Computed values

A C_{Si}-Mg_{Si} pair in 4H-silicon carbide (in its lowest form at each charge) was studied in HSE (remark: not checked against measurements), where its transition level above valence band (-1/-2) equals 1.56 eV, its pressure coefficient of the transition level's height above the valence band (-1/-2) equals 2 meV/GPa and its pressure coefficient of the transition level's depth below the conduction band (-1/-2) equals 0 meV/GPa.